[MVS] Mg₃Cd₂HgTe₆ in P3m1, No. 156: effective mass of electrons = 0.22 m_0
[DFT (LDA)] MgZn₂S₂Se in I4̄m2, No. 119: effective mass of electrons = 0.17 m_0
[DFT (r2SCAN)] CsRbCa₂AsSb in P4mm, No. 99: effective mass of electrons = 0.26 m_0
[DFT (PBEsol)] Li₂ZnBr₄ in I4̄, No. 82: effective mass of electrons = 0.38 m_0
[r²SCAN+D3(BJ)-ATM] LiLuRuH₆ in F4̄3m, No. 216: effective mass of electrons = 0.65 m_0
[DFT (PBEsol)] SrPb₃Se₄ in Cmmm, No. 65 (remark: doubtful): effective mass of electrons = 0.13 m_0
[rSCAN] Na₂MgZrSe₄ in P2/m, No. 10: effective mass of electrons = 0.51 m_0
[rSCAN] Al₃P₂As in P3m1, No. 156: effective mass of electrons = 0.32 m_0
[DFT (LDA)] Sr₂Ag₂SeTeF₂ in P4mm, No. 99: effective mass of electrons = 0.19 m_0
[DFT (r2SCAN)] Pb₂GaNbO₆ in I4/m, No. 87 (remark: doubtful): effective mass of electrons = 0.70 m_0
[mTASK] CsBrCl₂ in P6₃/mmc, No. 194: effective mass of electrons = 3.95 m_0
[r²SCAN+D3(BJ)-ATM] SrGeSeO₆ in P312, No. 149: effective mass of electrons = 0.58 m_0
[mTASK] CaSn₂S₃ in I4/mmm, No. 139: effective mass of electrons = 0.19 m_0
[DFT (PBEsol)] Cs2LiGaCl6 in P-3m1: effective mass of electrons = 0.75 m_0
[SOGGA] HgZn₃S₃Se in R3m, No. 160: effective mass of electrons = 0.11 m_0
[DFT (r2SCAN)] Mg₂PtO₄ in Pbam, No. 55: effective mass of electrons = 0.84 m_0
[SCAN] KLi₂P in R3m, No. 160: effective mass of electrons = 0.27 m_0
[hybrid DFT (HSE06)] NaRhSe2 in R-3m: effective mass of electrons = 0.29 m_0
[DFT (r2SCAN)] Ca₄Mg₄SeSTe₆ in Pm, No. 6: effective mass of electrons = 0.28 m_0
[rVV10] Ge2Bi2S5 in P-3m1: effective mass of electrons = 0.22 m_0
[rMS-RPBEl] KBaSeBr in P4/mmm, No. 123: effective mass of electrons = 0.51 m_0
[HISS] BaSrCa₂Zn₂Te₆ in Amm2, No. 38: effective mass of electrons = 0.35 m_0
[r²SCAN+D3(BJ)] NbSe₂H in R3m, No. 160: effective mass of electrons = 0.60 m_0
[DFT (r2SCAN)] Mg₂Zn₃Se₃Te₂ in R3m, No. 160: effective mass of electrons = 0.16 m_0